Simulation summary

| formula | space group | system | functional | remark | result |
|---|---|---|---|---|---|
| substitutional Zn on the Ta site in amorphous Ni50Ta50 | - | mean across local environments, one per site | DFT (r2SCAN) | not checked against measurements; a learned potential made the glass; only 2 sites gave a value; sites were chosen for an easy hop of the host's atom | binding energy of the solute–V_Ta pair at neighbouring sites (positive = bound) -0.11 eV; jump barrier into an adjacent tantalum vacancy 0.25 eV |
| monoclinic HfO2 | P21/c, no. 14 | pair made of H in an interstitial position and a vacancy on the Hf sublattice (H_i–V_Hf), overall spin moment 0 μB when the defect charge is +1, 1 μB when it is 0, metastable arrangement when it is 0 | DFT (r2SCAN) | from an extrapolated curve; such values missed their lab check | structural relaxation energy of the q = +1 state from the atomic positions of the q = 0 state 1.50 eV |
| equilibrium [Sc(H2O)7]³⁺ + C10H12N2O8⁴⁻ ⇌ [Sc(C10H12N2O8)(H2O)]⁻ + 6 H2O in aqueous solution | - | ligand, in any protonation state: ethylenediaminetetraacetate | PBE0-D3(BJ)/SMD//B3LYP-D4 with no outer waters | the same calculation in ωB97M-V/SMD missed its lab check; the method's mean absolute error on like measurements is 10.0 log units | log K for binding at 25 °C 64.1 |
| solid Mo(C2HF2N)(CO)5 (C2HF2N has SMILES [C-]#[N+]C(F)F) | - | molecular solid, P-1, 2 f.u. per primitive cell, assumed isostructural with the chromium analogue | rev-vdW-DF2 | this method missed its lab check on differences between like compounds; melting and decomposition are ignored; this method overstates metal-organics' vapor pressures, on average over tenfold; a very soft mode may overstate the entropy and pressure; this functional's sublimation energies depend on the pseudopotentials | log10 vapour pressure (Pa) at -25 °C 1.3 |